With r2SCAN meta-GGA, we obtain for Pd incorporated on the Rh sublattice (14-fold site) in Sc3RhPt3 [#148] (1 in 4) an a-axis lattice constant of 12.25 Å, a unit cell dimension c of 5.551 Å, a mean dopant–neighbour distance over the 14 closest atoms of 2.970 Å and a volume change per atom of 0.235 %.

Measurements on Cu2CdGeTe4 (stannite, I-42m) find a density of 6.12 g/cm³ (300 K, X-ray). With DFT (PBEsol), we obtain for Cu2CdGeTe4 [#5] an a-axis lattice constant of 8.613 Å, a unit cell dimension b of 12.15 Å, a unit cell dimension c of 6.089 Å, a mass density of 6.058 g/cm^3, a nearest-neighbor distance averaged over all atoms of 2.588 Å and an average nearest-neighbor distance around Cd (CN = 4) of 2.787 Å.

With r2SCAN meta-GGA, we obtain for B substituting for C (next to 3 Mo and 3 Ti) in TiMo3C2N2 [P3m1] (1 in 8) an a-axis lattice constant of 2.900 Å, a unit cell dimension c of 11.29 Å, a mean dopant–neighbour distance over the 6 closest atoms of 2.217 Å and a volume change per atom of 0.895 %.

With r2SCAN meta-GGA, we obtain for Mo incorporated on the Ta sublattice (3-fold site) in Ta3AlC2 MAX phase (1 in 24) an a-axis lattice constant of 3.086 Å, a unit cell dimension c of 19.16 Å, a mean dopant–neighbour distance over the 3 closest atoms of 2.188 Å and a volume change per atom of -0.284 %.

With r2SCAN meta-GGA, we obtain for Bi incorporated on the Te sublattice (3-fold site) in AgTe3I [#53] (1 in 24) an a-axis lattice constant of 16.57 Å, a unit cell dimension b of 4.893 Å, a unit cell dimension c of 8.939 Å, a mean dopant–neighbour distance over the 3 closest atoms of 2.900 Å and a volume change per atom of -0.290 %.

Calculations on Zn2Hg2TeSe3 [#8] with r2SCAN meta-GGA yield an a-axis lattice constant of 7.336 Å, a unit cell dimension b of 4.240 Å, a unit cell dimension c of 14.33 Å, a mass density of 6.780 g/cm^3, a nearest-neighbor distance averaged over all atoms of 2.566 Å and an average nearest-neighbor distance around Te (CN = 4) of 2.738 Å.

Calculations on PdAuAg6 [#187] with r2SCAN meta-GGA yield an a-axis lattice constant of 5.747 Å and a unit cell dimension c of 4.752 Å.

Calculations on Pd3Te8 [#148] with r2SCAN meta-GGA yield an a-axis lattice constant of 9.505 Å and a unit cell dimension c of 10.80 Å.

When Cu2SiS3 (Cmc21) is measured, a = 3.684, c = 6.004 Å (high-temperature form, 298 K, on the paper's own axes). Calculations on Cu2SiS3 [Cmc21] with r2SCAN meta-GGA yield an a-axis lattice constant of 10.91 Å, a unit cell dimension b of 6.353 Å and a unit cell dimension c of 6.042 Å.

With r2SCAN meta-GGA, we obtain for H incorporated on the O sublattice in ZrPbO4 [#15] (1 in 16) an a-axis lattice constant of 7.628 Å, a unit cell dimension b of 10.64 Å, a unit cell dimension c of 5.278 Å, a mean dopant–neighbour distance over the 9 closest atoms of 2.502 Å and a volume change per atom of 0.748 %.

With r2SCAN meta-GGA, we obtain for Se substituting for V in zircon-type ScVO4 [I41/amd] (1 in 6) an a-axis lattice constant of 6.785 Å, a unit cell dimension c of 6.154 Å, a mean dopant–neighbour distance over the 4 closest atoms of 1.765 Å and a volume change per atom of 0.729 %.

Calculations on Hf3TaS2Se6 [#10] with r2SCAN+D3(BJ) yield an a-axis lattice constant of 8.797 Å, a unit cell dimension b of 3.643 Å and a unit cell dimension c of 8.847 Å.

Calculations on SrRuIrO6 [#149] with r2SCAN meta-GGA (remark: doubtful) yield an a-axis lattice constant of 5.289 Å, a unit cell dimension c of 5.159 Å, a mass density of 6.336 g/cm^3, a nearest-neighbor distance averaged over all atoms of 2.006 Å and an average nearest-neighbor distance around Sr (CN = 6) of 2.548 Å.

Calculations on Ta2VFe [#123] with DFT (PBEsol) yield an a-axis lattice constant of 3.063 Å, a unit cell dimension c of 6.174 Å, a mass density of 13.43 g/cm^3, a nearest-neighbor distance averaged over all atoms of 2.650 Å and a smallest interatomic separation of 2.641 Å.

Calculations on Nb incorporated on the Np sublattice in neptunium monophosphide (NpP) [#225] (1 in 16) with DFT (PBEsol) yield an a-axis lattice constant of 5.480 Å, a mean dopant–neighbour distance over the 6 closest atoms of 2.643 Å and a volume change per atom of -2.220 %.

With r2SCAN meta-GGA, we obtain for Te incorporated on the Sb sublattice in Ga3PAsSb [#4] (1 in 8) an a-axis lattice constant of 4.071 Å, a unit cell dimension b of 6.665 Å, a unit cell dimension c of 10.75 Å, a mean dopant–neighbour distance over the 4 closest atoms of 2.717 Å and a volume change per atom of 0.712 %.

With r2SCAN meta-GGA, we obtain for Nb5Mo7Pt2Al2 [#6] an a-axis lattice constant of 7.128 Å, a unit cell dimension b of 5.073 Å and a unit cell dimension c of 7.132 Å.

With r2SCAN meta-GGA, we obtain for Sc incorporated on the Nb sublattice in CaNb2Ir2 [#139] (1 in 10) an a-axis lattice constant of 4.457 Å, a unit cell dimension c of 10.42 Å, a mean dopant–neighbour distance over the 4 closest atoms of 2.690 Å and a volume change per atom of 0.464 %.

Calculations on Br incorporated on the Te sublattice (site 3 of 6) in WMoSTe3 [#6] (1 in 12) with r2SCAN+D3(BJ) yield an a-axis lattice constant of 6.244 Å, a unit cell dimension b of 3.382 Å, a unit cell dimension c of 13.68 Å, a mean dopant–neighbour distance over the 3 closest atoms of 2.573 Å and a volume change per atom of -0.816 %.

With r2SCAN meta-GGA, we obtain for Pd substituting for Cu in Cu2O3 [Fdd2] (1 in 12) an a-axis lattice constant of 9.717 Å, a unit cell dimension b of 12.23 Å, a unit cell dimension c of 3.289 Å, a mean dopant–neighbour distance over the 4 closest atoms of 1.984 Å and a volume change per atom of -0.538 %.

With DFT (PBEsol), we obtain for LaAuIn3 [#42] an a-axis lattice constant of 6.400 Å, a unit cell dimension b of 6.398 Å, a unit cell dimension c of 12.09 Å, a mass density of 9.132 g/cm^3, a nearest-neighbor distance averaged over all atoms of 2.836 Å and an average nearest-neighbor distance around Au (CN = 5) of 2.727 Å.

With r2SCAN meta-GGA, we obtain for Ag3InSn2 [#63] an a-axis lattice constant of 11.14 Å, a unit cell dimension b of 8.548 Å, a unit cell dimension c of 5.639 Å, a mass density of 8.363 g/cm^3, a nearest-neighbor distance averaged over all atoms of 2.853 Å and a smallest interatomic separation of 2.819 Å.

Calculations on In substituting for Pd in Pd2B [Pnnm] (1 in 16) with r2SCAN meta-GGA yield an a-axis lattice constant of 4.579 Å, a unit cell dimension b of 5.342 Å, a unit cell dimension c of 3.187 Å, a mean dopant–neighbour distance over the 3 closest atoms of 2.434 Å and a volume change per atom of 2.360 %.

Calculations on I incorporated on the Te sublattice (3-fold site) in SnSb2Te4 [#166] (1 in 16) with r2SCAN+rVV10 yield an a-axis lattice constant of 4.375 Å, a unit cell dimension c of 41.79 Å, a mean dopant–neighbour distance over the 3 closest atoms of 3.217 Å and a volume change per atom of 1.228 %.